Computed values

threefold vacancy beside Sn in polar HfO2 at Δμ(O) = −2 eV; HSE06 hybrid DFT; depth of the first electron: 3.28 eV; optical depth of the first electron: 4.78 eV; binding energy: 0.171 eV